Simulation summary

Crystal	System	Theory	Remark	QCC C_Q for Zn-67 [MHz]	Electric field gradient asymmetry parameter
InGaZnO₄ (amorphous, quench rate = 270 K/ps)	Zn atom (with a share of the trapped electrons; neighbours O at 1.91, 1.94 and 2.07 Å; nearest metal In at 2.66 Å; 1.99 Å from the defect) at an O vacancy holding one H (charge -1; as H on metal; the missing O was bonded to 1 In and 3 Zn; nearest metals In at 1.6 Å, In at 1.8 Å, Zn at 2.0 Å, Zn at 3.6 Å and In at 3.9 Å)	r²SCAN	such values missed their lab check; a learned potential made the glass; metals trap two of the electrons, and in HSE06 such forms are almost never as stable as charge +1; includes a lasting rearrangement of the glass; the sign means little, as η is near 1	15.9	1